{"compound": "am-InGaZnO₄", "system": "non-defective", "method": "r²SCAN with semicore states", "remark": "such values missed their lab check; a learned potential made the glass", "mean size of the quadrupole coupling C_Q of ⁶⁷Zn (highest of 8 quenched samples) [MHz]": 25.0, "scatter (1σ) of the mean size of the quadrupole coupling C_Q of ⁶⁷Zn (over 8 quenched samples) [MHz]": 1.6, "mean size of the quadrupole coupling C_Q of ⁷¹Ga (mean over 8 quenched samples) [MHz]": 17.6, "mean size of the quadrupole coupling C_Q of ⁷¹Ga (lowest of 8 quenched samples) [MHz]": 15.7, "mean size of the quadrupole coupling C_Q of ⁷¹Ga (highest of 8 quenched samples) [MHz]": 19.5, "scatter (1σ) of the mean size of the quadrupole coupling C_Q of ⁷¹Ga (over 8 quenched samples) [MHz]": 1.2}
{"compound": "amorphous indium gallium zinc oxide with an atomic ratio of In:Ga:Zn = 3:1:2", "system": "24 Zn atoms, melt-quench model no. 1, without defects", "method": "r²SCAN with semicore states", "remark": "such values missed their lab check; a learned potential made the glass", "mean size of the quadrupole coupling C_Q of ⁶⁷Zn (over all) [MHz]": 19.6, "mean size of the quadrupole coupling C_Q of ⁶⁷Zn (over the 21 bonded to 4 O) [MHz]": 19.7, "mean size of the quadrupole coupling C_Q of ⁶⁷Zn (over the 3 bonded to 5 O) [MHz]": 19.2}
{"compound": "amorphous indium gallium zinc oxide with an atomic ratio of In:Ga:Zn = 4:2:3", "system": "24 Zn atoms, melt-quench model no. 2, without defects", "method": "r2SCAN", "remark": "such values missed their lab check; a learned potential made the glass", "mean size of the quadrupole coupling C_Q of ⁶⁷Zn (over all) [MHz]": 19.8, "mean size of the quadrupole coupling C_Q of ⁶⁷Zn (over the 18 bonded to 4 O) [MHz]": 22.1, "mean size of the quadrupole coupling C_Q of ⁶⁷Zn (over the 6 bonded to 5 O) [MHz]": 12.7}
{"compound": "amorphous In-Ga-Zn oxide (In:Ga:Zn = 4:1:1)", "system": "12 Zn atoms, defect-free, quenched sample 3", "method": "HSE06 on r²SCAN geometries", "remark": "such values missed their lab check; a learned potential made the glass", "mean size of the quadrupole coupling C_Q of ⁶⁷Zn (over all) [MHz]": 22.0, "mean size of the quadrupole coupling C_Q of ⁶⁷Zn (over the 9 bonded to 4 O) [MHz]": 21.0, "mean size of the quadrupole coupling C_Q of ⁶⁷Zn (over the 3 bonded to 5 O) [MHz]": 25.0}